Calculated properties

La4Ga2AsN5 (C2/c) | r2SCAN+rVV10 | shear modulus G: 40 GPa | E-modulus: 107 GPa
BaPtSi (I41md) | r2SCAN meta-GGA | shear modulus G: 27 GPa | E-modulus: 74 GPa